Computed values

formula, symmetry, case, functional, remark, result
α-quartz silicon dioxide, "P3221, #154", "fluorine replacing oxygen, net spin 0 μB at charge +1 and 1 μB at charge 0", HISS, one charge is never the lowest (negative U); such values missed their lab check, "relaxation energy in charge state +1, from the equilibrium geometry of charge state 0 3.42 eV"
4H-carborundum, -, "gold interstitial, net spin 1 μB at charge +2 and 0 μB at charge +1, in a metastable form at charge +1", HSE06, such values missed their lab check, "relaxation energy in charge state +2, from the equilibrium geometry of charge state +1 0.31 eV; dimensionless Huang–Rhys coupling constant S for the defect relaxing in charge state +2 from its charge +1 geometry 7.5; effective harmonic phonon energy of the q = +2 potential energy curve in the +2/+1 configuration coordinate diagram 32 meV; relaxation energy in charge state +1, from the equilibrium geometry of charge state +2 0.32 eV; dimensionless Huang–Rhys coupling constant S for the defect relaxing in charge state +1 from its charge +2 geometry 7.6; effective harmonic phonon energy of the q = +1 potential energy curve in the +2/+1 configuration coordinate diagram 33 meV"
monoclinic HfO2, P21/c, "Tc on Hf's site, net spin 1 μB at charge +2 and 2 μB at charge +1", HSE06, such values missed their lab check, "relaxation energy in charge state +2, from the equilibrium geometry of charge state +1 0.91 eV; dimensionless Huang–Rhys coupling constant S for the defect relaxing in charge state +2 from its charge +1 geometry 22; effective harmonic phonon energy of the q = +2 potential energy curve in the +2/+1 configuration coordinate diagram 34 meV; relaxation energy in charge state +1, from the equilibrium geometry of charge state +2 1.00 eV; dimensionless Huang–Rhys coupling constant S for the defect relaxing in charge state +1 from its charge +2 geometry 25; effective harmonic phonon energy of the q = +1 potential energy curve in the +2/+1 configuration coordinate diagram 34 meV"
beta-trisilicon tetranitride, -, "tin replacing silicon, net spin 1 μB at charge -1 and 0 μB at charge -2", HSE06, one charge is never the lowest (negative U); it has rearranged away from the named sites; such values missed their lab check, "relaxation energy in charge state -1, from the equilibrium geometry of charge state -2 1.26 eV; relaxation energy in charge state -2, from the equilibrium geometry of charge state -1 2.73 eV"
c-elemental silicon, -, "substitutional gold atom adjacent to a substitutional tellurium atom, net spin 1 μB at charge 0 and 0 μB at charge -1", r2SCAN, such values missed their lab check, "relaxation energy in charge state 0, from the equilibrium geometry of charge state -1 0.11 eV; dimensionless Huang–Rhys coupling constant S for the defect relaxing in charge state 0 from its charge -1 geometry 7.1; effective harmonic phonon energy of the q = 0 potential energy curve in the 0/-1 configuration coordinate diagram 15 meV; relaxation energy in charge state -1, from the equilibrium geometry of charge state 0 0.12 eV; dimensionless Huang–Rhys coupling constant S for the defect relaxing in charge state -1 from its charge 0 geometry 8.1; effective harmonic phonon energy of the q = -1 potential energy curve in the 0/-1 configuration coordinate diagram 14 meV"
wurtzite gallium(III) nitride, "P63mc, #186", "cobalt replacing gallium, net spin 5 μB at charge +1 and 4 μB at charge 0", r2SCAN, such values missed their lab check, "relaxation energy in charge state +1, from the equilibrium geometry of charge state 0 0.34 eV; dimensionless Huang–Rhys coupling constant S for the defect relaxing in charge state +1 from its charge 0 geometry 5.4; effective harmonic phonon energy of the q = +1 potential energy curve in the +1/0 configuration coordinate diagram 52 meV; relaxation energy in charge state 0, from the equilibrium geometry of charge state +1 0.36 eV; dimensionless Huang–Rhys coupling constant S for the defect relaxing in charge state 0 from its charge +1 geometry 5.6; effective harmonic phonon energy of the q = 0 potential energy curve in the +1/0 configuration coordinate diagram 54 meV"
InGaZnO4 (indium gallium zinc oxide), "P2/m, #10", "manganese replacing gallium, with its cations ordered, net spin 2 μB at charge +2 and 3 μB at charge +1", HSE06, from an extrapolated curve; such values missed their lab check, "relaxation energy in charge state +2, from the equilibrium geometry of charge state +1 1.05 eV; dimensionless Huang–Rhys coupling constant S for the defect relaxing in charge state +2 from its charge +1 geometry 26"
β-gallia, "C2/m, #12", "arsenic replacing oxygen, on the O site with 3 Ga neighbours at a mean 1.91 Å, net spin 0 μB at charge +1 and 1 μB at charge 0, in a metastable form at charge +1", r2SCAN, a lower electronic state was found; one charge is never the lowest (negative U); such values missed their lab check, "relaxation energy in charge state +1, from the equilibrium geometry of charge state 0 1.44 eV"
baddeleyite (zirconium oxide), -, "germanium replacing zirconium, net spin 1 μB at charge +1 and 0 μB at charge 0", DD-r2SCAN, from an extrapolated curve; such values missed their lab check, "relaxation energy in charge state +1, from the equilibrium geometry of charge state 0 1.14 eV; dimensionless Huang–Rhys coupling constant S for the defect relaxing in charge state +1 from its charge 0 geometry 28"
In4AsP3, "P-43m, #215", "tin replacing phosphorus, an ordered alloy", DD-RSH-CAM, "unreliable, as a larger cell changes the relaxation energy greatly; this method missed its lab check on levels", structural relaxation energy after a defect of charge 0 captures an electron 0.21 eV; mean energy of the phonons coupled to electron capture by a center of charge 0 20 meV
corundum (aluminium oxide), -, "sulfur replacing oxygen, net spin 1 μB at charge +3 and 0 μB at charge +2, in a metastable form at charge +3", HISS, one charge is never the lowest (negative U); such values missed their lab check, "relaxation energy in charge state +3, from the equilibrium geometry of charge state +2 1.49 eV; dimensionless Huang–Rhys coupling constant S for the defect relaxing in charge state +3 from its charge +2 geometry 31; effective harmonic phonon energy of the q = +3 potential energy curve in the +3/+2 configuration coordinate diagram 39 meV; relaxation energy in charge state +2, from the equilibrium geometry of charge state +3 2.10 eV; dimensionless Huang–Rhys coupling constant S for the defect relaxing in charge state +2 from its charge +3 geometry 41; effective harmonic phonon energy of the q = +2 potential energy curve in the +3/+2 configuration coordinate diagram 45 meV"
diamond-cubic Ge, Fd-3m, "N on Ge's site next to Si on Ge's site, net spin 1 μB at charge 0 and 0 μB at charge -1", HSE06, such values missed their lab check, "relaxation energy in charge state 0, from the equilibrium geometry of charge state -1 0.32 eV; dimensionless Huang–Rhys coupling constant S for the defect relaxing in charge state 0 from its charge -1 geometry 22; effective harmonic phonon energy of the q = 0 potential energy curve in the 0/-1 configuration coordinate diagram 15 meV; relaxation energy in charge state -1, from the equilibrium geometry of charge state 0 0.30 eV; dimensionless Huang–Rhys coupling constant S for the defect relaxing in charge state -1 from its charge 0 geometry 20; effective harmonic phonon energy of the q = -1 potential energy curve in the 0/-1 configuration coordinate diagram 15 meV"